Simulation summary

DFT-r2SCAN predicts that YAlO3 (Pnma) has an average surface energy of the equilibrium crystal shape of 1.70 J/m², a percentage of total facet area from the dominant form in the equilibrium morphology of 52 %, a flatness of the equilibrium crystal habit of 1.02, a crystal elongation from the Wulff construction of 1.06, a sphericity of the equilibrium crystal shape of 0.94 and a formation energy of a 5-nanometer particle of -3.500 eV per atom.
DFT-r2SCAN gives CoFeP<sub>2</sub> (P2<sub>1</sub>/m) a bulk modulus of 215 GPa.
DFT-r2SCAN gives Hf2W3Al (P63/mmc) a shear modulus of 75 GPa and a Young's modulus of 199 GPa.
DFT-r2SCAN predicts that Ru<sub>4</sub>PrBaSi<sub>2</sub>As<sub>2</sub> (P4/mmm) (remark: 4f moments left out) has a net magnetization of 0.00 μ_B/atom.
NEVPT2 predicts that ordered Ba<sub>2.5</sub>Sr<sub>0.5</sub>MgSi<sub>2</sub>O<sub>8</sub> (C2) has a position of the ³T_2(³F) band of Ni²⁺ of 0.80 eV, a ³T1(F) crystal-field transition energy of divalent nickel of 1.42 eV and a Ni(II) ³T1(P) d–d band energy of 3.10 eV.
r2SCAN+rVV10 predicts that KYGeS3 (P21/m, No. 11) has a cell volume per atom of 24.7 Å³ per atom.
r2SCAN+rVV10 gives ordered SnSe<sub>0.5</sub>S<sub>0.5</sub> (R3m) a bulk modulus of 29 GPa.
DFT-r2SCAN gives Sc3HgC (Pm-3m, No. 221) a ρ of 6.26 g/cm³, a signed distance to the hull of all other phases (positive above) of -64 meV atom⁻¹, a cohesive energy per atom of 4.70 eV per atom and a total density of states (TDOS) at E<sub>F</sub> of 0.79 per eV per atom.
r2SCAN+rVV10 predicts that In<sub>7</sub>AsP<sub>6</sub> (Cmc2<sub>1</sub>) has a bulk modulus of 69 GPa.
r2SCAN+rVV10 gives Zr<sub>7</sub>Se<sub>2</sub>S<sub>12</sub> (P-3) an E<sub>f</sub> of -1.73 eV per atom.
DFT-HSE06 gives Al<sub>2</sub>RbSbTe<sub>2</sub> (P-4m2) a computed smallest direct band-gap energy E<sub>g</sub>,dir of 1.75 eV and a computed E<sub>g</sub> (with SOC) of 1.54 eV.
DFT-r2SCAN gives Y2BiGaO7 (Imma) a net magnetization of 0.00 μ_B/atom.